Calculated properties

Ta<sub>6</sub>C<sub>3</sub>N in R3
functional: MACE-MPA-0 (machine-learned potential)
elastic constant C<sub>44</sub>: 128.6 GPa
VRH Poisson's ratio: 0.310
polycrystalline longitudinal sound velocity: 5.698 km/s
S-wave velocity of the polycrystalline material: 2.989 km/s
Debye temperature from elastic constants: 426.0 K